First-principles data

Ru2Al3 (I4/mmm), dissolved Ta, rich limits set by the pure elements or spontaneous vacancies, ignoring other compounds | optB86b-vdW on r²SCAN geometries (remark: the same calculation in r2SCAN missed its lab check; this route is in doubt) | Ru-rich equilibrium activation enthalpy of diffusion via V_Ru, with its most stable site as the zero of energy: 8.38 eV | activation energy for Al-vacancy-mediated diffusion at equilibrium under Ru-rich conditions, referenced to the most stable site: 3.19 eV | activation energy for Ru-vacancy-mediated diffusion at equilibrium under Al-rich conditions, referenced to the most stable site: 3.92 eV | Al-rich equilibrium activation enthalpy of diffusion via V_Al, with its most stable site as the zero of energy: 4.30 eV